SiHBr on the silicon-terminated (021) surface of C49-phase TiSi$_{2}$ (lattice parameters a < c < b) / rev-vdW-DF2 (remark: some starts fell apart, so it may be short-lived) / Bader net charge Q$_{ads}$: -0.06 e / work-function difference between the surface with and without the adsorbate, one adsorbate per 1.36 nm²: 0.03 eV / harmonic ν$_{max}$ of the adsorbate: 2108 cm⁻¹
cyclo[C(C(C)(CH3))CHCHC(CO)CHCH] adsorbed on Ru(10-11) / rev-vdW-DF2 / Bader net charge Q$_{ads}$: -1.51 e / work-function difference between the surface with and without the adsorbate, one adsorbate per 1.59 nm²: -0.58 eV / harmonic ν$_{max}$ of the adsorbate: 3090 cm⁻¹
SiH(NMe2)3 adsorbed on TiN(111), with a full layer of O in the places of the next N, and H on one O in three, coverage 1.08 per nm², intact / r2SCAN+rVV10 (remark: an idealized termination) / sum of the net atomic Bader charges over the adsorbate: 0.10 e / work function shift upon adsorption: -0.33 eV
Mo(N(CH3)2)4 adsorbed on Mo(110) precovered with 1.7 N(CH3)2 per nm², 1.75 nm² cell / rev-vdW-DF2 / Bader net charge Q$_{ads}$: -1.02 e / adsorbate-induced work function change: -0.66 eV / harmonic ν$_{max}$ of the adsorbate: 3098 cm⁻¹